Simulation summary

Formula; Space group; System; Functional; Remark; Result
orthorhombic GeO4Si; Cmmm, #65; ε_biax = +2% in the (001) plane; rigid-ion Morse (force field); -; "energy relative to the unstrained cell 9.562 meV/atom; mean in-plane stress, positive in tension 8.089 GPa"
Ca4TeSeF4; Cmmm; +2% biaxial strain in the (001) plane; DFT (r2SCAN); -; "energy relative to the unstrained cell 4.761 meV/atom; mean in-plane stress, positive in tension 2.000 GPa"
monoclinic SrIn2I4 (strontium indium iodide); C2/m, #12; ε_biax = -1.6% in the (010) plane; rev-vdW-DF2; -; "energy relative to the unstrained cell 1.395 meV/atom; mean in-plane stress, positive in tension -0.332 GPa"
wurtz-stannite Cu2MgS4Si; -; ε_biax = +1% in the (001) plane; DFT (r2SCAN); -; "energy relative to the unstrained cell 1.692 meV/atom; mean in-plane stress, positive in tension 1.445 GPa"
orthorhombic sodium metaborate; Cmc21, #36; +1.5% axial strain in the [010] direction; vdW-DF3-opt2; -; "energy relative to the unstrained cell 0.647 meV/atom; uniaxial stress, positive in tension 1.010 GPa"
4H hexagonal elemental silver; -; uniaxially strained by +2.4% along [11-20], zero transverse strain; MACE-MPA-0 (machine-learned potential); -; "energy relative to the unstrained cell 3.431 meV/atom; uniaxial stress, positive in tension 2.395 GPa"
paramontroseite vanadium dioxide; -; strained +5.4% in shear between [001] and [100]; PET-OMat-S (machine-learned potential); doubtful: it relaxed to a cell whose proportions differ from the given one's by over 8%; "energy relative to the unstrained cell 4.628 meV/atom; shear stress 2.372 GPa"
PdMn7; Fm-3m; -3% biaxial strain in the (001) plane; SevenNet-l3i5 (machine-learned potential); -; "energy relative to the unstrained cell 16.23 meV/atom; mean in-plane stress, positive in tension -8.580 GPa"
tetragonal barium antimonate; P4/mmm, #123; +2% biaxial strain in (001), no Poisson relaxation; hybrid DFT (HSE06); -; "energy relative to the unstrained cell 13.93 meV/atom; mean in-plane stress, positive in tension 7.553 GPa"
tetragonal intermetallic RuAl2; I4/mmm, #139; -1.5% axial strain in the [110] direction; MACE-MPA-0 (machine-learned potential); -; "energy relative to the unstrained cell 2.836 meV/atom; uniaxial stress, positive in tension -4.437 GPa"
zinc-blende beryllium selenide; F-43m, #216; +1.6% biaxial strain in (110), no Poisson relaxation; DFT (r2SCAN); -; "energy relative to the unstrained cell 5.248 meV/atom; mean in-plane stress, positive in tension 3.030 GPa"
rhombohedral B2Ga5InSb8; R3m, #160; -1% axial strain in the [11-20] direction; hybrid DFT (HSE06); -; "energy relative to the unstrained cell 0.671 meV/atom; uniaxial stress, positive in tension -0.811 GPa"
orthorhombic Ba2WO5 (barium tungsten oxide); Pnma, #62; uniaxially strained by +3% along [001], zero transverse strain; DFT (PBEsol); -; "energy relative to the unstrained cell 6.082 meV/atom; uniaxial stress, positive in tension 4.061 GPa"
W2SeS2Te; Cm; -0.5% uniaxial strain along [001]; r2SCAN+rVV10; -; "energy relative to the unstrained cell 0.314 meV/atom; uniaxial stress, positive in tension -0.975 GPa"
trigonal O6SbTeTl; P312, #149; +2% biaxial strain in (0001), no Poisson relaxation; DFT (r2SCAN); -; "energy relative to the unstrained cell 10.87 meV/atom; mean in-plane stress, positive in tension 5.025 GPa"
indium(III) phosphide; -; strained +1.2% in shear between [110] and [001]; r2SCAN+SOC; -; "energy relative to the unstrained cell 0.531 meV/atom; shear stress 0.551 GPa"
rhombohedral C3Si5; R3m, #160; +1% axial strain in the [0001] direction; Tersoff (force field); -; "energy relative to the unstrained cell 1.393 meV/atom; uniaxial stress, positive in tension 3.677 GPa"
orthorhombic Fr3CsPt2H4 (francium cesium platinum hydride); Amm2, #38; ε_biax = +3% in the (100) plane; DFT (PBEsol); -; "energy relative to the unstrained cell 4.587 meV/atom; mean in-plane stress, positive in tension 0.869 GPa"
hexagonal B2Ba3O12Ti3; P-62m, #189; +1.6% biaxial strain in (0001), no Poisson relaxation; DFT (PBEsol); -; "energy relative to the unstrained cell 6.751 meV/atom; mean in-plane stress, positive in tension 5.116 GPa"
trigonal AsGa4P3; P3m1, #156; ε_biax = +0.5% in the (11-20) plane; SCAN+rVV10; -; "energy relative to the unstrained cell 0.979 meV/atom; mean in-plane stress, positive in tension 0.985 GPa"
tetragonal Pb5S2Se3; I4/mmm, #139; ε_biax = +1.5% in the (001) plane; PET-OMAD-S (machine-learned potential); -; "energy relative to the unstrained cell 4.946 meV/atom; mean in-plane stress, positive in tension 1.857 GPa"
wurtzite beryllia; P63mc, #186; +2% biaxial strain in (10-10), no Poisson relaxation; DFT (PBEsol); -; "energy relative to the unstrained cell 8.522 meV/atom; mean in-plane stress, positive in tension 10.02 GPa"
Hf3Al2B4; R32; +1.6% uniaxial strain along [1-100], other dimensions held; PET-OMAD-S (machine-learned potential); -; "energy relative to the unstrained cell 3.206 meV/atom; uniaxial stress, positive in tension 5.156 GPa"
tetragonal magnesium selenate; I-4, #82; ε_biax = -1.5% in the (001) plane; MS0; -; "energy relative to the unstrained cell 0.698 meV/atom; mean in-plane stress, positive in tension -0.221 GPa"
beta-MnNi; -; +1.5% axial strain in the [111] direction; MACE-MPA-0 (machine-learned potential); -; "energy relative to the unstrained cell 2.456 meV/atom; uniaxial stress, positive in tension 4.070 GPa"
MgWS4; P2/c; -4.5% biaxial strain in the (100) plane, other dimensions held; BLYP; -; "energy relative to the unstrained cell 42.98 meV/atom; mean in-plane stress, positive in tension -7.762 GPa"
tetragonal Al4As3P; P-4m2, #115; ε_biax = +1% in the (001) plane; GFN1-xTB (tight binding); -; "energy relative to the unstrained cell 1.091 meV/atom; mean in-plane stress, positive in tension 0.800 GPa"
pyrite-type stannic oxide; Pa-3, #205; +1% axial strain in the [111] direction; DFT (r2SCAN); -; "energy relative to the unstrained cell 1.065 meV/atom; uniaxial stress, positive in tension 3.087 GPa"
Cd4Co; I4/m; +0.75% biaxial strain in the (001) plane; PET-OMat-S (machine-learned potential); -; "energy relative to the unstrained cell 0.292 meV/atom; mean in-plane stress, positive in tension 0.305 GPa"
lithium fluoride; -; ε_biax = -1.6% in the (110) plane; DFT (r2SCAN); -; "energy relative to the unstrained cell 3.163 meV/atom; mean in-plane stress, positive in tension -3.137 GPa"
tetragonal magnesia; P42/mnm, #136; -0.5% axial strain in the [110] direction; DFT (PBEsol); -; "energy relative to the unstrained cell 0.163 meV/atom; uniaxial stress, positive in tension -0.656 GPa"
tetragonal intermetallic Ir3Ga2Al; P4/mmm, #123; ε_biax = +0.75% in the (001) plane; SevenNet-0 (machine-learned potential); -; "energy relative to the unstrained cell 0.507 meV/atom; mean in-plane stress, positive in tension 0.804 GPa"